With Boltzmann equation in the hybrid HSE06, we obtain for NiSO4 in Cmcm (temperature: 300) an average phonon linewidth as a percentage of frequency at room temperature from a BTE calculation at the HSE06 level of 1.56 % and a coherence fraction κ$_{C}$/κ$_{L}$ at room temperature (HSE06, BTE) of 3.07 %.
Calculations on Sr$_{2}$MnSbO$_{6}$ in I4/m, tetragonal (temperature: 300) with Boltzmann equation in the hybrid HSE06 yield an average phonon linewidth as a percentage of frequency at room temperature from a BTE calculation at the HSE06 level of 3.33 % and a coherence fraction κ$_{C}$/κ$_{L}$ at room temperature (HSE06, BTE) of 11.02 %.
With Boltzmann equation in the hybrid HSE06, we obtain for Gd$_{2}$Zr$_{2}$O$_{7}$ in Fd$\bar{3}$m, cubic an average phonon linewidth as a percentage of frequency at room temperature from a BTE calculation at the HSE06 level of 17.08 %.
Calculations on Na2HgSiTe4 in I-42m with Boltzmann equation in the hybrid HSE06 yield an average phonon linewidth as a percentage of frequency at room temperature from a BTE calculation at the HSE06 level of 39.92 %.